1. Rb2Mg8YLuSb8 (C2/m, #12): DFT (PBEsol) theoretical bandgap 0.23 eV
2. rock-salt TiN (Fm-3m), (001) surface, 12.6 Å film: PET-OMat-S (machine-learned potential) surface energy per unit area 1.10 J/m^2
3. TiAl2GaO6 (R3, #146): DFT (PBEsol) formation energy -2.72 eV atom⁻¹
4. In3Se2S (Cm), sheet, 2 layers: PBE+D3(BJ) cleavage energy 0.32 J/m^2